Calculated properties

| formula | space group | theory | highest plasma frequency [eV] | ratio of the highest to the middle plasma frequency |
|---|---|---|---|---|
| Y3Hg5 | P-62m | r2SCAN+rVV10 | 5.69 | 1.5 |